Simulation summary

* OH-terminated Cu2O(100) (5.6 bridging groups per nm², a model for native Cu oxide) relative to OH-terminated amorphous SiO2 (4.1 groups per nm²), initial uptake of HfI4 with no inhibitor, P_prec = 10 Pa: transition-state theory on rev-vdW-DF2//r²SCAN+rVV10 (no better than guessing on published processes) (remark: this method missed its lab check on sticking probabilities; first steps on ideal surfaces, not a film's selectivity; one patch of a glass that a learned potential made; the reference surface relaxed to a lower form; the slab has a lower form; this approach missed its lab check on selectivity; uptake on oxidised Cu may be too high) log₁₀ of the uptake-rate ratio of oxidized Cu to SiO2 at 150 °C 0.0, log₁₀ of the uptake-rate ratio of oxidized Cu to SiO2 at 250 °C 0.0, log₁₀ of the uptake-rate ratio of oxidized Cu to SiO2 at 350 °C 0.1